First-principles data

- AlGa3Sr3 (C2/m, #12): r²SCAN ΔE_f -0.46 eV/atom
- Ag12AlAu6 (R-3, #148): r²SCAN density of states at the Fermi energy including spin-orbit interaction 0.31 per eV per atom